First-principles data

## O-terminated TiN(111) with 1 ML O on the sites of the next N layer and H on 1/3 of the O atoms, ethanol adsorbed, 0.93 nm² surface unit cell
rev-vdW-DF2//r²SCAN+rVV10 results
remark: not checked against measurements
energy change on adsorption of the intact molecule (negative if bound): -0.74 eV

## a-TiO2 slab with 4.1 surface OH per nm², HfCl4 adsorbed on a full inhibitor layer of acetylacetone (enol) (bound by Hacac + OH* → C5H7O2* + H2O; 2.0 per nm²), less one molecule per cell,, 1.46 nm² surface unit cell
HSE06-D3(BJ)//r²SCAN+rVV10 results
remark: not checked against measurements; a better pose may have been missed; one patch of a glass that a learned potential made
energy change on adsorption of the intact molecule (negative if bound): -1.96 eV

## OH/NH-covered β-Si3N4(0001), with 6.0 OH nm⁻² and 6.0 NH nm⁻², butanal adsorbed, 1.50 nm² surface unit cell
r²SCAN+rVV10 results
remark: not checked against measurements; the slab has a lower form
energy change on adsorption of the intact molecule (negative if bound): -0.78 eV

## pristine Cu(111), H2O adsorbed on a full inhibitor layer of trichloro(propyl)silane (bound by Si(nPr)Cl3 → SiC3H7Cl2* + Cl*; 2.0 per nm²), 1.48 nm² surface unit cell
rev-vdW-DF2//r²SCAN+rVV10 results
remark: r2SCAN+rVV10 missed its lab check on layers' densities and losses; includes a rearrangement of the surface
energy change on adsorption of the intact molecule (negative if bound): -0.30 eV

## methylated amorphous SiO2 (a model of SiOCH), with 2.8 Si-CH3 and 1.4 OH per nm², carrying the product of O-H* + MoOF4 → O-MoOF3* + HF, H2 adsorbed, 1.45 nm² cell
optB88-vdW//r²SCAN+rVV10 results
remark: not checked against measurements; one patch of a glass that a learned potential made; the reference surface relaxed to a lower form; the slab may have a lower form
energy change on adsorption of the intact molecule (negative if bound): -0.11 eV

## pristine W(110), Hf(NO3)4 adsorbed on a full inhibitor layer of butanethiol (bound by BuSH → C4H9* + S* + ½ H2; 2.7 per nm²), 1.48 nm² surface unit cell
r²SCAN+rVV10 results
remark: not checked against measurements; the adsorbed precursor is ionized, so this holds only at about one per cell
energy change on adsorption of the intact molecule (negative if bound): -1.00 eV

## amorphous Al2O3 with 7.2 OH per nm², MoOCl4 adsorbed on a full inhibitor layer of (dimethylamino)trimethylsilane (bound by SiMe3(NMe2) + H* → SiC3H9* + C2H7N; 2.7 per nm²), 1.11 nm² cell
r²SCAN+rVV10 results
remark: not checked against measurements; one patch of a glass that a learned potential made; the slab has a lower form
energy change on adsorption of the intact molecule (negative if bound): -0.72 eV

## pristine Ru(0001), trichloro(cyclopentadienyl)hafnium adsorbed on a full inhibitor layer of acetic acid (bound by AcOH → C2H3O2* + ½ H2; 7.6 per nm²), less one molecule per cell,, 1.57 nm² surface unit cell
r²SCAN+rVV10 results
remark: not checked against measurements
energy change on adsorption of the intact molecule (negative if bound): -0.44 eV

## a-HfO2 slab with 6.7 surface OH per nm², aniline adsorbed, 1.19 nm² surface unit cell
rev-vdW-DF2//r²SCAN+rVV10 results
remark: not checked against measurements; one patch of a glass that a learned potential made
energy change on adsorption of the intact molecule (negative if bound): -1.18 eV

## pristine Mo(110), WF6 adsorbed, 1.12 nm² surface unit cell
optB88-vdW//r²SCAN+rVV10 results
remark: not checked against measurements; the adsorbed molecule has a nearly broken bond
energy change on adsorption of the intact molecule (negative if bound): -2.34 eV

## 4H-SiC(0001), with one OH on each top Si atom, (dimethylamino)trimethylsilane adsorbed, 0.98 nm² cell
rev-vdW-DF2//r²SCAN+rVV10 results
remark: not checked against measurements; on the hexagonally stacked one of this polytype's two terraces
energy change on adsorption of the intact molecule (negative if bound): -0.55 eV

## pristine Co(0001), MoO2Cl2 adsorbed on a full inhibitor layer of butanethiol (bound by BuSH → C4H9S* + ½ H2; 6.1 per nm²), less one molecule per cell,, 1.47 nm² surface unit cell
r²SCAN+rVV10 results
remark: not checked against measurements
energy change on adsorption of the intact molecule (negative if bound): -2.11 eV

## hydroxylated m-ZrO2(-111), bridging OH coverage 4.5 nm⁻², bis(ethylcyclopentadienyl)ruthenium adsorbed on a full inhibitor layer of 3-hexyne (bound by hexyne + H* → C6H11*; 3.0 per nm²), less one molecule per cell,, 1.33 nm² surface unit cell
optB88-vdW//r²SCAN+rVV10 results
remark: not checked against measurements; the reference layer relaxed to a lower form
energy change on adsorption of the intact molecule (negative if bound): -0.97 eV

## clean (001) surface of C54-type TiSi2, tricarbonyl(trimethylenemethane)ruthenium adsorbed on a full inhibitor layer of pyridine (bound by pyridine → C5H4N* + H*; 3.8 per nm²), 1.57 nm² surface unit cell
optB88-vdW//r²SCAN+rVV10 results
remark: not checked against measurements; the slab has a lower form
energy change on adsorption of the intact molecule (negative if bound): -0.82 eV

## Cu native-oxide surrogate, Cu2O(100) with 5.6 bridging OH per square nanometer, MoCl5 adsorbed on a full inhibitor layer of (dimethylamino)trimethylsilane (bound by SiMe3(NMe2) + H* → SiC3H9* + C2H7N; 2.8 per nm²), 1.43 nm² surface unit cell
HSE06-D3(BJ)//r²SCAN+rVV10 results
remark: not checked against measurements; its electronic state is in doubt; the adsorbed precursor is ionized, so this holds only at about one per cell
energy change on adsorption of the intact molecule (negative if bound): -0.79 eV